{"formula": "4H-carborundum", "sg": "P6_3mc", "case": "O_C-V_C complex, 4H polytype, charge +1, spin 1/2, on the hexagonal site of C and the quasi-cubic site of C, about Cs symmetry, nucleus: Si with 4 C at 1.88 to 1.90 Å, 3.06 Å from the atom with the most spin, mean of 2 alike", "xc": "DD-PBE0 on HSE06 geometries", "net spin on the atom (in its Voronoi cell) [electrons]": 0.016}